First-principles data

## Sn diffusion in bulk Ru
DFT-PBEsol results
remark: the same calculation in r2SCAN missed its lab check
Q = E_f + Em (E_f = 0 if no defect must form): 5.06 eV

## HF-mediated Si–N bond scission in the SiCN model cluster SiF3-N(CH3)SiH3 in water, with 3 extra explicit water molecules and 1 M etchant, via an associative route
PBE0-D3(BJ)/SMD//B3LYP-D4 results
remark: this method missed its lab check; in ωB97M-V/SMD it lies below a neighboring minimum, so is no barrier from that side
TS2 free energy referenced to the free reactants (H-transfer step, T = 25 °C): 8.8 kJ mol⁻¹

## homogeneous gas-phase protolytic reaction between IrF6 and CH3CH2OH producing Ir(CH3CH2O)F5 and HF
PBE0-D3(BJ)//ωB97X-D3(BJ) results
remark: the same calculation in ωB97M-V missed its lab check on activation energies; strong spin-orbit coupling is left out
enthalpic barrier on the quartet potential energy surface at 298 K with respect to infinitely separated reactants: 95.5 kJ mol⁻¹

## a-GaZnO (Ga:Zn = 5:1), O atom (bonded to 3 Ga; 3.85 Å from the defect) at interstitial H (charge -1; as a hydroxyl; nearest metals Zn at 2.5 Å, Ga at 2.5 Å, Ga at 2.6 Å, Ga at 2.6 Å and Ga at 2.8 Å)
LAK on r2SCAN geometries results
remark: such values missed their lab check; a learned potential made the glass; metals trap two of the electrons
NQCC C_Q for ¹⁷O: 5.26 MHz

## rock-salt lead(II) sulfide, Pb-site Rh, Δμi = 0 for all elements, relative to the elemental phases
rev-vdW-DF2 with HSE06 band edges results
remark: not checked against measurements
defect formation energy with EF halfway between the VBM and CBM: 1.92 eV
most stable charge state with the Fermi level at midgap: 1 e

## amorphous In-Ga oxide (In:Ga = 1:2), Ga atom (bonded to 5 O; to 4 O without the defect; 3.85 Å from the defect) at an O vacancy holding one H (charge +1; as H on metal; the missing O was bonded to 3 Ga; nearest metals Ga at 1.7 Å, Ga at 1.9 Å, Ga at 2.2 Å, In at 3.2 Å and Ga at 3.7 Å)
DFT-r2SCAN results
remark: not checked against measurements; a learned potential made the glass; includes a lasting rearrangement of the glass; without the cell's charged background, about 0.2 eV higher per unit of positive charge; with the core hole its sign may differ
initial-state contribution to the Ga 1s binding energy shift from the average over Ga atoms in the defect-free film: -0.10 eV
initial-state contribution to the Ga 1s binding energy shift, referenced to the same atom with no defect present: -0.26 eV

## F monomer on Nb(110)
transition-state theory on RPBE with r2SCAN+rVV10's prefactor results
remark: the same calculation in r2SCAN+rVV10 missed its lab check on barriers; only a scale, as the barrier is under 3 kT
adatom hop rate per path along the easy diffusion direction at 250 °C: 2.6e+11 s⁻¹
adatom hop rate per path along the easy diffusion direction at 400 °C: 4.8e+11 s⁻¹

## gaseous TeMeCl, name: chloro(methyl)tellurium
binary-encounter-Bethe (BEB) theory on Hartree-Fock orbitals with an ωB97M-V threshold results
remark: this method missed its lab check
maximum total electron-impact ionization cross section: 11.3 Å²

## SiC [P63mc], interstitial Si at the Si core of the basal 90° Shockley partial, 4H polytype, Burgers vector 1/3⟨1-100⟩, line along ⟨11-20⟩, glide plane (0001), core structure: glide set, with the single-period reconstruction, one defect per 12.3 Å of line
HSE06 on r2SCAN geometries results
remark: not checked against measurements
ground-state charge of the core-segregated defect with EF at the middle of the band gap: 0.00 e
stable q (bulk site, EF − EV = Eg/2): 2 e
(+2/0) transition level above the bulk valence band maximum for the defect at the dislocation core: 1.44 eV
(0/-1) transition level above the bulk valence band maximum for the defect at the dislocation core: 1.78 eV
(-1/-2) transition level above the bulk valence band maximum for the defect at the dislocation core: 2.48 eV
+3/+2 charge-state transition energy in the bulk crystal, away from the dislocation, referenced to the bulk valence band edge: 0.87 eV

## diamond cubic Si [Fd-3m], Pt on Si's site next to interstitial Na, in its lowest form at each charge
DD-r2SCAN results
remark: the spin is unsure
min eig(Pij), elastic dipole tensor, q = -1, EF − E_VBM = 0 (positive for expansion): -1.8 eV
elastic dipole tensor, middle principal component, q = -1, EF at VBM, positive if the defect expands the lattice: 11.8 eV
elastic dipole tensor, max. principal value (q = -1, EF at VBM, > 0 for expansion): 12.8 eV

## zinc-blende indium phosphide [F-43m], P-site Ga, global-minimum configuration found for each charge state
DFT-HSE06 results
remark: the same atoms are lower as another defect; the spin is unsure
formation energy change ΔE_form at the VBM for defect charge +1 and a -1.5% hydrostatic change in cell volume: 86 meV
formation energy change ΔE_form at the VBM for defect charge +1 and a +1.5% hydrostatic change in cell volume: -86 meV
strain-induced change in formation energy of the defect in charge state +1 with the Fermi level at the valence band maximum, most favourable orientation, (001) biaxial strain of -2%: 165 meV
strain-induced change in formation energy of the defect in charge state +1 with the Fermi level at the valence band maximum, most favourable orientation, (001) biaxial strain of +2%: 4 meV
formation enthalpy change of the defect in charge state +1 with uniaxial loading along [110] to -1% strain, preferred orientation, Fermi energy at the valence-band edge: 76 meV
formation enthalpy change of the defect in charge state +1 with uniaxial loading along [110] to +1% strain, preferred orientation, Fermi energy at the valence-band edge: 4 meV

## ZnTe (F-43m) with Ga on 3.12% of the Zn sites (5.6×10²⁰ cm⁻³), periodic array of neutral dopants, at the undoped r2SCAN+rVV10 lattice, no spin-orbit coupling
DFT-r2SCAN results
remark: not checked against measurements; its carriers are neither clearly free nor bound
EV(doped) − EV(undoped) with the host cores aligned: -0.012 eV
VBM spectral weight: 100 %
Ga contribution to the valence band maximum: 0.3 %
minority-minus-majority spin splitting of the valence band maximum (VBM): 0.011 eV